## Pd2Pt3Zn2 (C2/m)
r²SCAN results
E_f: -0.36 eV atom⁻¹

## MnPd5Al (P4/mmm)
r²SCAN results
electric field gradient V_zz at Mn: -0.28 ×10²¹ V/m²
EFG asymmetry parameter η at the Mn site: 0.00
magnitude of C_Q(Mn): 2.20 MHz
highest nuclear quadrupole resonance frequency of manganese: 0.659 MHz
electric field gradient V_zz at Al: -0.45 ×10²¹ V/m²
EFG asymmetry parameter η at the Al site: 0.00

## TlAgCd2Cl8 (P2/m)
HSE results
computed E_g: 1.65 eV

## Li3PdSc3O8 (R-3m, #166)
r²SCAN results
number of electrons in occupied 4d states per Pd atom: 7.9
centre of gravity of the occupied Pd 4d states with respect to the top of the valence band: -3.43 eV
number of electrons in occupied 3d states per Sc atom: 1.2
centre of gravity of the occupied Sc 3d states with respect to the top of the valence band: -2.68 eV
number of electrons in occupied 2p states per O atom: 5.0
centre of gravity of the occupied O 2p states with respect to the top of the valence band: -2.19 eV

## Ho2Fe17C3 (R-3m, #166)
r²SCAN results
DOS(E_F): 0.52 per eV per atom

## ZnRu(NH3)4(NO)(OH)Cl4 (Cmc21)
HSE results
computed direct band gap: 4.36 eV
computed band gap in the presence of spin-orbit coupling: 4.33 eV

## LiBe2AsH2 (P21/m, #11)
HSE results
computed direct band gap: 3.91 eV
computed band gap in the presence of spin-orbit coupling: 3.52 eV

## Pb2B2O5 (P1, #1)
r²SCAN results
E_hull: 0.0 meV/atom
cohesive energy: 5.64 eV atom⁻¹
density ρ: 7.04 g/cm3
formation energy with SOC: -1.994 eV atom⁻¹

## Sr2MgPt4As3 (P-4m2)
r²SCAN results
ε_2^inter(0.5 eV): 51
ε_2^inter(0.75 eV): 21
ε_2^inter(1 eV): 21
ε_2^inter(1.25 eV): 15
ε_2^inter(1.5 eV): 16
ε_2^inter(2 eV): 12

## AuGeBi (C2, #5)
r2SCAN+rVV10 results
color coordinate L*: 84
CIELAB a*: -1
color parameter b*: 0.00
C*_ab: 1

## Sc2Cr4Co3C3 (C2/c, #15)
r²SCAN results
partial DOS of Sc 3d states at E_F per eV and Sc atom: 0.31
partial DOS of Cr 3d states at E_F per eV and Cr atom: 0.97
partial DOS of Co 3d states at E_F per eV and Co atom: 0.93
partial DOS of C 2p states at E_F per eV and C atom: 0.092

## La2AgSn (P4/mmm, #123)
r²SCAN results
real part ε_1 of the complex permittivity for 633 nm light: -2.1
imaginary part of the dielectric constant at a wavelength of 633 nm: 16